crystal & symmetry & method & average volume per atom [Å^3/atom] \\
\hline
Ti₂P₂As₃Cl₃ & Cm & PBE+D3(BJ) & 20.5 \\